Computed values

Compound & Case & Method & Remark & Quadrupole coupling C_Q of ¹⁷O [MHz] & Field-gradient asymmetry η \\
\hline
non-crystalline InGaZnO$_{4}$ & O atom (bonded to 2 In and 2 Zn; 3.28 Å from the defect) at an O vacancy holding one H (charge +1; as H on metal; the missing O was bonded to 1 In and 3 Zn; nearest metals Zn at 1.9 Å, Zn at 2.0 Å, In at 2.0 Å, Zn at 2.8 Å and Zn at 3.3 Å) & DFT-r2SCAN & such values missed their lab check; a learned potential made the glass; includes a lasting rearrangement of the glass & 2.30 & 0.85 \\